Calculated properties

r²SCAN with HSE06's shift predicts that a-Sb18As16Ga7Se59 (remark: a learned potential made the glass; this method failed a lab check: Tauc gap, between like materials) has a calculated Tauc gap of 1.55 eV. r²SCAN with HSE06's shift gives a-Zr0.87Sc0.13O0.793N0.762 (remark: a learned potential made the glass) a calculated Tauc gap of 3.13 eV and a refractive index at 633 nm of 2.570.